DFT results

## ZnGeTeO6 (P312, No. 149)
r2SCAN results
formation energy: -1.45 eV per atom

## (C16H17ONSe)(C16H17O2N) (P1), (010) surface
r2SCAN+D4 results
surface energy: 0.10 J/m²

## CdMgAgTlSe4 (Pc, No. 7), (110)-oriented surface
r2SCAN results
surface energy: 0.32 J/m²

## NiZnP2S6 (Cc, No. 9)
r2SCAN+rVV10 results
barrier to sliding: 1.11 meV/Å²

## W26C27H (Amm2, No. 38), spin-restricted
r2SCAN results
volume: 10.4 Å³ per atom

## Y3Rb2BO4N2 (R-3m, No. 166)
an estimate of Ce³⁺'s light (r2SCAN+U ΔSCF and a learned potential's force constants, scaled to measurement) results
estimated energy of Ce³⁺'s 5d-4f emission: 1.88 eV

## MnNiZnO4 (P4_122, No. 91)
r2SCAN+U results
formation energy: -1.71 eV per atom

## Sc6Pd16Al7 (Fm-3m)
r2SCAN results
calculated band gap: 0.00 eV